First-principles data

[G0W0@ωB97X-D3(BJ)//ωB97X-D3(BJ)] gaseous InCl(NMe2)2, name: chlorobis(dimethylamido)indium (remark: not checked against measurements): binding energy of occupied level 8, counted from the highest, with levels of like energy grouped = 13.5 eV, binding energy of occupied level 9, counted from the highest, with levels of like energy grouped = 13.9 eV, binding energy of occupied level 10, counted from the highest, with levels of like energy grouped = 15.1 eV, binding energy of occupied level 11, counted from the highest, with levels of like energy grouped = 15.4 eV, binding energy of occupied level 12, counted from the highest, with levels of like energy grouped = 15.7 eV, binding energy of occupied level 13, counted from the highest, with levels of like energy grouped = 16.4 eV
[G0W0@ωB97X-D3(BJ)//ωB97X-D3(BJ)] gaseous SnH3(iPr), name: trihydrido(isopropyl)tin (remark: not checked against measurements): binding energy of occupied level 8, counted from the highest, with levels of like energy grouped = 15.6 eV, binding energy of occupied level 9, counted from the highest, with levels of like energy grouped = 16.8 eV, binding energy of occupied level 10, counted from the highest, with levels of like energy grouped = 19.3 eV, binding energy of occupied level 11, counted from the highest, with levels of like energy grouped = 22.4 eV, binding energy of occupied level 12, counted from the highest, with levels of like energy grouped = 24.8 eV
[G0W0@ωB97X-D3(BJ)//ωB97X-D3(BJ)] gaseous GaCl2(OiPr), name: dichloro(isopropoxo)gallium (remark: not checked against measurements): binding energy of occupied level 8, counted from the highest, with levels of like energy grouped = 13.6 eV, binding energy of occupied level 9, counted from the highest, with levels of like energy grouped = 13.8 eV, binding energy of occupied level 10, counted from the highest, with levels of like energy grouped = 14.1 eV, binding energy of occupied level 11, counted from the highest, with levels of like energy grouped = 15.0 eV, binding energy of occupied level 12, counted from the highest, with levels of like energy grouped = 15.4 eV, binding energy of occupied level 13, counted from the highest, with levels of like energy grouped = 15.8 eV